Computed values

Within r2SCAN, Sc2CoGa8 [P4/mmm] is found to have a unscreened plasma energy of free electrons of 4.94 eV, a least unscreened plasma energy over polarisations of 3.48 eV, a lowest plasmon of 14.84 eV, a sunlight absorbed by an opaque piece of 37 %, a daylight through a 10 nm film of 12 % and a width of hyperbolic range of 0.00 eV. the lithium barium tin sulfide Li₂BaSnS₄ [I4̄2m] was studied in r2SCAN, where its hole mass (in the ab plane) equals 0.92 m_e and its hole mass (along c) equals 1.8 m_e.